DFT results

Crystal & Case & Functional & Result \\
\hline
InBiSe3 & two-dimensional structure & r2SCAN & mean in-plane Young's modulus of the sheet 71.30 N/m \\
W2MoTe6 & two-dimensional structure & PBEsol & mean in-plane Young's modulus of the sheet 92.84 N/m \\
tungsten ditelluride (WTe2) & two-dimensional structure & PBEsol & mean in-plane Young's modulus of the sheet 96.84 N/m \\
BiAsSeTe2 & two-dimensional structure & PBE & mean in-plane Young's modulus of the sheet 55.28 N/m \\
ordered In0.5Ga0.5O & two-dimensional structure & PBEsol & mean in-plane Young's modulus of the sheet 96.68 N/m \\
bismuth(III) sulfide (Bi2S3) & two-dimensional structure & r2SCAN & mean in-plane Young's modulus of the sheet 72.90 N/m \\
molybdenum ditelluride (MoTe2) & two-dimensional structure & r2SCAN & mean in-plane Young's modulus of the sheet 81.91 N/m \\
SnSe2 & sheet & PBE & mean in-plane Young's modulus of the sheet 55.43 N/m \\
SnSSe & two-dimensional structure & CHGNet 0.3.0 (machine-learned potential) & mean in-plane Young's modulus of the sheet 23.95 N/m \\
yttrium(III) telluride (Y2Te3) & two-dimensional structure & PBE & mean in-plane Young's modulus of the sheet 54.00 N/m \\
ZrSSe & two-dimensional structure & SevenNet-0 (machine-learned potential) & mean in-plane Young's modulus of the sheet 48.22 N/m \\
BiSbSe3 & two-dimensional structure & PBEsol+D3 & mean in-plane Young's modulus of the sheet 67.87 N/m \\
antimony(III) telluride (Sb2Te3) & two-dimensional structure & LDA & mean in-plane Young's modulus of the sheet 60.52 N/m \\
molybdenum diselenide (MoSe2) & two-dimensional structure & PET-OMat-S (machine-learned potential) & mean in-plane Young's modulus of the sheet 91.83 N/m \\
WMoTe4 & sheet & PBEsol & mean in-plane Young's modulus of the sheet 91.50 N/m \\
WSSe & sheet & MACE-MPA-0 (machine-learned potential) & mean in-plane Young's modulus of the sheet 86.61 N/m \\
molybdenum disulphide (MoS2) & two-dimensional structure & r2SCAN & mean in-plane Young's modulus of the sheet 130.3 N/m \\
platinum diselenide (PtSe2) & two-dimensional structure & PBEsol & mean in-plane Young's modulus of the sheet 68.50 N/m \\
cobalt bromide (CoBr2) & two-dimensional structure & r2SCAN & mean in-plane Young's modulus of the sheet 36.75 N/m; largest spin moment on one atom 2.591 μB \\
SrBrI & sheet & SevenNet-l3i5 (machine-learned potential) & mean in-plane Young's modulus of the sheet 12.78 N/m \\
bismuth(III) selenide (Bi2Se3) & two-dimensional structure & PBE & mean in-plane Young's modulus of the sheet 60.40 N/m \\
HfSSe & two-dimensional structure & PBE & mean in-plane Young's modulus of the sheet 71.57 N/m \\
SnCdSeTe & sheet & PET-OMAD-S (machine-learned potential) & mean in-plane Young's modulus of the sheet 16.76 N/m \\
MoSSe & two-dimensional structure & PET-MAD-S 1.6 (machine-learned potential) & mean in-plane Young's modulus of the sheet 76.19 N/m \\
Cd3ICl5 & two-dimensional structure & PBEsol & mean in-plane Young's modulus of the sheet 25.81 N/m \\
cadmium chloride (CdCl2) & two-dimensional structure & SCAN & mean in-plane Young's modulus of the sheet 32.53 N/m \\
vanadium disulfide (VS2) & two-dimensional structure & WC & mean in-plane Young's modulus of the sheet 95.52 N/m; largest spin moment on one atom 0.773 μB \\
HfSTe & two-dimensional structure & PBE & mean in-plane Young's modulus of the sheet 56.21 N/m \\
gallium(II) sulfide (GaS) & two-dimensional structure & MACE-MPA-0+D3(BJ) (machine-learned potential) & mean in-plane Young's modulus of the sheet 85.34 N/m \\
BiSbSeTe2 & two-dimensional structure & PBE+D4 & mean in-plane Young's modulus of the sheet 57.67 N/m \\
VSSe & two-dimensional structure & MACE-MPA-0 (machine-learned potential) & mean in-plane Young's modulus of the sheet 87.59 N/m \\
GeSc2Se2Te2 & two-dimensional structure & PBE & mean in-plane Young's modulus of the sheet 86.48 N/m \\